DFT results

According to r2SCAN+rVV10, a C atom (bonded to H, 2 C and Sc; C-C 1.41 to 1.42 Å, C-Sc 2.50 Å; one of 6 alike) of gaseous tris(methylcyclopentadienyl)scandium (Sc(MeCp)3) (single molecule in vacuum) has an interatomic distance between bonded C and H atoms of 1.08 angstrom.
At the r2SCAN + T-matrix and Boltzmann transport level, manganese replacing indium (Mn_In) in cubic indium monophosphide (#216) (charge state -1, 5 unpaired electrons, free-carrier scattering neglected, defect concentration 1 × 10²⁰ cm⁻³) (remark: this method missed its lab check on dopants that give free carriers; leaves out scattering by the defect's spin or reorientation; the change in the bonds probably reaches beyond the atoms calculated) shows an average mass-only phonon-defect scattering rate at 0.5 THz of 0.014 ns⁻¹, an average mass-only phonon-defect scattering rate at 1 THz of 0.27 ns⁻¹, an average mass-only phonon-defect scattering rate at 1.5 THz of 2.1 ns⁻¹, an average mass-only phonon-defect scattering rate at 2 THz of 13 ns⁻¹ and an average mass-only phonon-defect scattering rate at 3 THz of 59 ns⁻¹.
At the ωB97M-V/SMD//B3LYP-D4 with 12 explicit outer waters level, the binding of neutral C3H4O4 to [Ge(C3H3O4)(OH)3(H2O)] in water yielding [Ge(C3H2O4)2(H2O)2] and 2 H2O (ligand, in any protonation state: malonate) (remark: not checked against measurements, and ωB97M-V/SMD's mean absolute error on binding constants is 1.8 log units) shows a log K value for the reaction at 25 °C of 5.4 and a ΔrG⦵(25 °C) of -30.6 kJ mol⁻¹.
According to ωB97M-V//r2SCAN+rVV10, acetylacetone (enol) adsorbed on bare monoclinic HfO2(001) (associative (non-dissociative) adsorption at 0.95 nm⁻²) (remark: the surface is metastable, as it has a lower form; at best metastable, as a reacted form is lower in r2SCAN+rVV10; a bond of the surface opens) has an adsorption energy E_ads (negative = exothermic) of -3.05 eV.
At the BEEF-vdW on rescaled rev-vdW-DF2 geometries level, N-doped Ru(10-10) (one substitutional dopant, site 3.0 Å below the surface) (N moves off-site on relaxation) (remark: the same calculation in rev-vdW-DF2 missed its lab check on pure metals) shows a substitutional impurity formation energy (μ_N set by gaseous NH3 minus 3/2 H2, μ_Ru by bulk solid Ru) of 4.08 eV and an energy change on moving the impurity to this site from an equivalent site 4.6 Å below the surface of -0.04 eV.
At the HSE06 level, S-site H in free-standing 1T-SnS2 single layer (remark: such sites, shapes and spins missed their lab check) shows a net spin polarization N_↑ − N_↓ in the -1 charge state of 0.0 μ_B, a distance from H to the nearest Sn atom, charge state q = -1 of 1.76 angstrom and a Bader net charge on hydrogen in charge state -1 of -0.37 e.
According to rev-vdW-DF2//r2SCAN+rVV10, the removal of one surface atom as MoO2F2(g) on Mo(110), with half a layer of O in threefold hollows (2×1), after adsorbing 14.3 F per nm² (1.12 nm² cell) (remark: not checked against measurements; a rebuilt layer, which a real surface needn't reach; an upper bound) has an energy required for removal at the least strongly held site found, any ligands being taken from the surface of 3.86 eV.
At the ωB97M-V/C-PCM//B3LYP-D4 level, Ge–Si bond cleavage in GeH2(SiH3)-SiH3 (a cluster model of SiGe) by NH3 in aqueous solution (direct reaction in 1 M etchant without forming an adduct, 3 extra explicit solvent waters) (remark: this method missed its lab check) shows a ΔG of the reactant complex vs. separated reactants (25 °C) of 37.2 kJ mol⁻¹, a G(intermediate) − G(separated reactants) at 25 °C (bond broken, new group on the center) of 169.7 kJ mol⁻¹, a ΔG‡ of TS2 (2 H transfers) measured from the separated reactants at 25 °C of 183.1 kJ mol⁻¹ and a relative Gibbs energy of the post-reaction complex (25 °C, separated reactants as zero) of 45.1 kJ mol⁻¹.
At the r2SCAN+rVV10 level, As substituting for Si at the coincidence interface of C54 TiSi2(001) with two sheets of graphene (one solute atom per 0.59 nm², matched at 1:4 surface cells, rotated by 0.1°, graphene strained by -2.8% and -3.4%, with a the shortest axis and c the longest) (remark: not checked against measurements; an idealized interface, with no sites tried inside the graphene) shows a ΔEFS of a substitutional solute, bulk TiSi2 site to TiSi2 fracture surface (negative if bound) of -0.80 eV.
According to optB88-vdW//rev-vdW-DF2, ScCp adsorbed on Al/Sc-terminated Al3Sc(111) precovered with 13.8 Al per nm² (cell cross-section 1.16 nm^2) (remark: the same calculation in rev-vdW-DF2 missed its lab check on clean surfaces) has a formation energy E_f with respect to solid scandium and gaseous CH4 and H2 of 3.76 eV and a weakening of adsorption relative to the clean surface (positive if weaker) of 0.24 eV.
At the B2GP-PLYP-D3(BJ)//ωB97X-D3(BJ) level, the gas-phase electron-impact dissociative ionization AlCl2(SH) + e⁻ → SH⁺ + AlCl2 + 2e⁻ (remark: not checked against measurements) shows a thermodynamic threshold (T = 0 K) of 14.22 eV.
According to r2SCAN, an O atom (bonded to 4 In; 3.70 Å from the defect) at interstitial H (charge +1; as a hydroxyl; nearest metals Ga at 2.7 Å, In at 2.8 Å, In at 2.8 Å, In at 2.8 Å and Zn at 2.9 Å) in amorphous In-Ga-Zn oxide (In:Ga:Zn = 3:1:2) (remark: not checked against measurements; a learned potential made the glass; includes a lasting rearrangement of the glass; without the cell's charged background, about 0.2 eV higher per unit of positive charge; with the core hole its sign may differ) has an initial-state O 1s core-level shift (CLS) from the mean O binding energy in the defect-free film of 0.49 eV and an initial-state O 1s core-level shift (CLS) from the same atom's binding energy in the pristine structure of -0.08 eV.
According to LDA, a parallel InSe homobilayer undergoing a sliding-induced stacking transition from AbbA BccB to AbbA CaaC (strain: +1% biaxial, stacking order: bottom → top, anions: uppercase) (remark: not checked against measurements) has an in-plane lattice parameter a constrained to the monolayer value with the stated strain applied of 3.991 angstrom, a shift in the vacuum electrostatic potential step, Δ(V_above − V_below) of 15.6 mV, a switchable out-of-plane polarization P_2D (half the absolute change in dipole per area) of 0.069 pC/m, an energy barrier for interlayer sliding of 23.04 meV per unit cell, an area-normalized sliding barrier of 1.670 meV/Å^2 and a maximum interlayer shear stress of 370 MPa.
At the ωB97M-V//ωB97X-D3(BJ) level, gaseous GaCl2(PH3) (name: dichloro(phosphine)gallium) shows a gallium 4s content of the orbital vacated by vertical electron removal of 36 %, a chlorine 3p content of the orbital vacated by vertical electron removal of 26 %, a gallium 4p content of the orbital vacated by vertical electron removal of 22 %, a phosphorus 3p content of the orbital vacated by vertical electron removal of 5 %, a fraction of the orbital vacated by vertical ionization not spanned by the occupied free-atom shells of 7 % and a r_rms (ionized orbital, vertical ionization) of 2.0 angstrom.
At the r2SCAN with semicore states level, an In atom (bonded to 5 O at 2.08 to 2.22 Å) in In-Ga-O in the amorphous phase (In:Ga at. ratio 3:1) (pristine, quenched model 1) (remark: such values missed their lab check, which had only other elements; a learned potential made the glass) shows a ¹¹⁵In C_Q of -283 MHz.
At the detailed balance with unit sticking on RPBE//rev-vdW-DF2 level, CH2CF2 adsorbed on Ir(111) (remark: the same calculation in rev-vdW-DF2 missed its lab check on binding energies) shows a log10 k_des(200 °C) in s⁻¹ of 11.9, a log10 k_des(300 °C) in s⁻¹ of 12.8 and a log10 k_des(400 °C) in s⁻¹ of 13.4.
At the HSE06//r2SCAN+rVV10 level, the removal of one surface atom as MgF2(g) on hydroxylated MgO(111) with 13.1 bridging OH/nm², plus 6.6 adsorbed HF/nm² (0.92 nm^2 surface supercell) (remark: not checked against measurements; a rebuilt layer, which a real surface needn't reach; an upper bound) shows an energy required for removal at the least strongly held site found, any ligands being taken from the surface of 5.48 eV.
At the ωB97M-V//ωB97X-D3(BJ) level, Ir(O2CH)⁺ → Ir⁺ + O2CH (gas phase) (remark: not checked against measurements; a ground state's spin is unsure) shows a 0 K dissociation energy of 4.13 eV.
According to transition-state theory on r2SCAN+rVV10, one NH3 molecule in amorphous SiOCN with 11% H (modelled as Si40O40N18C10H14) (at one cell's bottleneck, in a ring of 10 Si, 4 C and 6 O atoms, centred 1.13 Å from the nearest atom of the undisturbed glass, closest contact H to H 1.95 Å) (remark: not checked against measurements; the glass is a bond-switching model; may hold only below about 10^1 Pa; uncertain by an order of magnitude or more; a real film may be far more permeable) has a log10(P in mol/m/s/Pa) for the given cell, dilute-gas regime, 25 °C of -25.4.
According to PBE0-D3(BJ)//ωB97X-D3(BJ), the reaction OsS2(g) + e⁻ → OsS⁺(g) + S⁻(g) + e⁻ (remark: not checked against measurements; a ground state's spin is unsure) has a thermodynamic threshold (T = 0 K) of 11.05 eV.
According to ωB97M-V//r2SCAN+rVV10, the reaction La(OH)* + 2 F* → La vacancy + LaF2(OH)(g) at a top La atom (originally bonded to 9 F) on LaF3(0001) slab (1.33 nm^2 surface supercell) (remark: not checked against measurements) has an E_des of the etch product of 6.62 eV.
At the r2SCAN+rVV10 level, a top Ni atom (originally bonded to 5 O) carrying 1 acnac (the surface has 1 H on its O atoms; acnac = 4-iminopent-2-en-2-olate) on NiO(100) at zero adsorbate coverage (1.38 nm^2 surface supercell) shows a Bader charge of the Ni atom of 1.26 e, a total Bader charge of the ligands of -0.68 e, a Δz of the Ni atom (positive outward) of 0.17 angstrom, a d_min(Ni–surface) of 2.06 angstrom and a number of surface atoms still bonded to the Ni atom of 4.
At the HSE06-D3(BJ)//r2SCAN+rVV10 level, the etch step (*Br)2(*O)3AlBr → the surface without it + AlBr3(g) (AlBr3 leaving; once the site has reacted with 3 HBr) on clean alpha-Al2O3 (0001) (supercell cross-section 1.37 nm²) (remark: the saddle covers only part of the step) shows a computed thin-slab band gap including surface states at the transition state of 5.09 eV.
At the r2SCAN+rVV10//rev-vdW-DF2 level, CH3CH(CH3)NCH2 adsorbate on CoSi2(111), Si-terminated (remark: the same calculation in rev-vdW-DF2 missed its lab check) shows an E_ads (negative if bound) of -1.78 eV and a formation energy relative to CH4(g), NH3(g) and H2(g) of 2.93 eV.